Calculated properties

Calculations on Co5Al6 [P-3m1] with r2SCAN yield a density of 5.61 g/cm³, an energy above competing phases of 65 meV/atom, a cohesive energy of 4.55 eV/atom and a states at Fermi level of 0.45 per eV per atom.
Calculations on L12 SnPd3 [Pm-3m, #221] with r2SCAN+rVV10 yield a density of 11.50 g/cm³, an energy above competing phases of -46 meV/atom, a cohesive energy of 4.73 eV/atom and a states at Fermi level of 0.21 per eV per atom.